DFT results

DFT (PBEsol) predicts that a sheet of ordered W0.5Mo0.5Se2 (uniaxial Δa/a0 = +2.4%, with a the shortest lattice vector) has a theoretical Eg of 1.48 eV.
revPBE+D3(BJ) predicts that hexagonal rubidium gold selenide Rb5AuSe3 (#189) has a me* of 0.29 m₀.
PBE+D3(BJ)+SOC predicts that monoclinic InAl5 intermetallic (#12) (+4.5% [001] uniaxial strain) has a density of states within about 0.2 eV of the Fermi energy of 0.414 states/eV per atom.
PET-MAD-S 1.6 (machine-learned potential) predicts that monoclinic ordered Cd0.75Zn0.25S (#6) has an atomic volume of 23.8 Å^3/atom.
rVV10 predicts that orthorhombic Nb6SiC2N3 (#38) has a density of states within about 0.4 eV of the Fermi energy of 0.521 states/eV per atom.
DFT (PBEsol) gives TiSi (Fm-3m) a ΔHf of -0.49 eV per atom. In experiments on TiSi (Pnma), the formation enthalpy is -39.2 kcal/mol (298 K).
HSE06@PBE predicts that ZrO2 (Pca21) (+3% uniaxial strain along [010], other dimensions held) has a theoretical Eg of 5.72 eV. As measured, unstrained ZrO2 (phase not stated) has a band gap of 5.8 eV.
DFT (PBEsol) predicts that La3Mn3Al2C2 (P-4m2) (at 4 GPa) has a theoretical Eg of 0.00 eV.
PET-OMAD-S (machine-learned potential) gives MnWCoNi (Fmmm) (-1.5% biaxial strain in the (001) plane) an atomic volume of 11.3 Å^3/atom.
PBE+D3(BJ) predicts that a sheet of Sb2SeTe2 (-3% equibiaxial in-plane strain) (remark: doubtful) has a CBM depth below vacuum of 3.65 eV.
r2SCAN meta-GGA gives GaY3N4 (P-43m) a compression modulus of 126 GPa.
PBE+D3(BJ) gives orthorhombic tantalum niobium molybdenum selenide Ta2NbMoSe8 (#44) (remark: doubtful) a density of states within about 0.4 eV of the Fermi energy of 0.582 states/eV per atom.
PET-OMAD-S (machine-learned potential) gives ilmenite silver metaantimonate (#148) (remark: doubtful: the cell is unstable against strain in DFT) an elastic stiffness coefficient c11 of 190.7 GPa, an elastic stiffness coefficient c12 of 113.7 GPa, an elastic stiffness coefficient c13 of 67.51 GPa, an elastic stiffness coefficient c33 of 107.9 GPa and an elastic stiffness coefficient c44 of -7.84 GPa.
r2SCAN+rVV10 predicts that monoclinic W4S3Se2Te3 (#6) (+3% (001) biaxial strain) has a first-shell Se bond distance (max.) of 2.571 angstrom and an out-of-plane strain ε⊥ for the (001) orientation of -2.857 %.
PET-OMat-S (machine-learned potential) predicts that a sheet of AuGaSSe has a lowest zone-center optical phonon frequency (negative if imaginary) of 12.93 cm⁻¹.
LDA (VWN) gives Si5Ge3 (P-43m) a theoretical lowest direct bandgap of 0.395 eV.
DFT (PBE) gives hexagonal Sr2Sc2CAs2 (#187) (remark: doubtful) a density of states within about 0.2 eV of the Fermi energy of 0.197 states/eV per atom.
MACE-MPA-0 (machine-learned potential) predicts that tetragonal aluminium niobate (AlNbO4) (#115) (at a pressure of 4 GPa) has an atomic volume of 10.0 Å^3/atom.
TPSS predicts that rhombohedral cesium gallium tantalum chloride Cs4GaTaCl12 (#166) has a theoretical lowest direct bandgap of 1.326 eV.
PBE+D3(BJ) predicts that TaVO5 (P21/m) (+3.6% shear strain between [100] and [010]) (remark: doubtful: the cells may differ in a second way, such as a distortion that only some of them made, so their differences needn't come from the stated change) has a reciprocal of the direction-averaged inverse hole effective mass of 2.521 m₀, a ΔE vs. the undeformed cell of 2.853 meV per atom and a tangential stress of 2.231 GPa.
DFT (PBE) predicts that tetragonal titanium niobium oxide TiNbO4 (#119) has an atomic volume of 12.6 Å^3/atom.
DFT-LDA predicts that AuCu3-type ScIn3 (Pm-3m) has a density of states within about 0.2 eV of the Fermi energy of 0.479 states/eV per atom, a Hill shear modulus of 31.56 GPa, a polycrystalline Young's modulus (Hill) of 82.99 GPa, an elastic stiffness coefficient c11 of 118.4 GPa, an elastic stiffness coefficient c12 of 52.96 GPa and an elastic stiffness coefficient c44 of 30.81 GPa.
r2SCAN meta-GGA predicts that rhombohedral RuNi intermetallic (#166) (+3% (0001) biaxial strain) has an out-of-plane strain ε⊥ for the (0001) orientation of -1.809 %.
SevenNet-l3i5 (machine-learned potential) predicts that hexagonal zinc indium scandium oxide Zn2InScO5 (#194) has a ΔHf of -2.01 eV per atom.
DFT (PBE) gives Nb5CrRu10C4 (P4/m) a highest spin magnetic moment among all atomic sites of 2.500 μ_B.
PET-OMat-S (machine-learned potential) predicts that FeSi-type ruthenium monosilicide has a Hill shear modulus of 86.80 GPa, a polycrystalline Young's modulus (Hill) of 226.2 GPa, an elastic stiffness coefficient c11 of 260.1 GPa, an elastic stiffness coefficient c12 of 157.4 GPa and an elastic stiffness coefficient c44 of 123.3 GPa.
DFT (PBEsol) predicts that monoclinic ordered Mg0.5Zn0.5O (#8) (-2.4% [010] uniaxial strain) has a me* of 0.26 m₀.
MACE-MPA-0 (machine-learned potential) gives B1 titanium monocarbide a compression modulus of 275 GPa. Experiment gives it a bulk modulus of 242 GPa (NaCl structure, from elastic constants).
HSE06 hybrid DFT predicts that trigonal MgHgAsBr (#156) has a theoretical lowest direct bandgap of 0.624 eV.
MACE-MPA-0 (machine-learned potential) predicts that SrPbHf2O6 (Pmm2) (-3% biaxial strain in the (001) plane) has an atomic volume of 14.1 Å^3/atom.
DFT (PBE) gives tetragonal gallium aluminum arsenide Ga2AlAs3 (#119) (+2% (001) biaxial strain) an out-of-plane strain ε⊥ for the (001) orientation of -1.793 %.
SevenNet-l3i5 (machine-learned potential) gives tetragonal PbSnO2Te (#107) an atomic volume of 20.0 Å^3/atom.